Computed values

The (0001) surface of hcp Pb [P63/mmc] (5.8 Å film) was studied in LDA, where its surface energy per unit area equals 0.36 J m-2. When Pb (Fm-3m) is measured, the mean surface energy is 0.56 J/m² (generally measured just below the melting point).
Within rev-vdW-DF2, a two-dimensional crystal of NbBiCl [#156] (layer count 1) is found to have a formation enthalpy of -0.46 eV/atom.
Within PBE0@PBE, a (100)-oriented potassium trisulfide surface [#36] (7.1 Å thick film) is found to have a calculated bandgap energy of 3.52 eV.
A neutral Te vacancy (next to 3 Mo) in WMoS2Te2 [P3m1] (24-atom cell, from the pure elements) was studied in PBE (remark: doubtful: it includes the strain energy of another functional's geometry), where its defect formation energy equals 1.65 eV.